Computed values

Q: What does r2SCAN meta-GGA give for CaLa3VO8 (calcium lanthanum vanadium oxide) (Cmcm, no. 63)?
A: The hull distance is 0.0 meV atom⁻¹, the E_coh per atom is 6.62 eV atom⁻¹ and the mass per unit volume is 5.16 g/cm3.

Task: estimate the r2SCAN meta-GGA result for Y3Ag4Ge4 (yttrium silver germanide) (Immm, no. 71).
Answer: imaginary part of the interband dielectric function at 3 eV 18 and imaginary part of the interband dielectric function at 5 eV 7.2